When intermetallic GaBi (space group C2/m) is calculated with r2SCAN+rVV10, the occupied Bi 6p band center relative to the Fermi level is -2.73 eV.

We ran r2SCAN+rVV10 on Re2O3Cl7 (space group P21/c) and found that its magnetic moment per atom is 0.0 μB per atom.

When the cesium barium arsenide CsBaAs (space group Pnma) is calculated with r2SCAN+rVV10, the avg. Bader vol. (Cs) is 40.2 Å3, the avg. Bader vol. (Ba) is 31.2 Å3 and the avg. Bader vol. (As) is 49.5 Å3.

When SrGe2O5 (space group C2/c) is calculated with DFT-r2SCAN, the shortest Ge–O distance is 1.76 Å and the shortest Sr–O distance is 2.45 Å.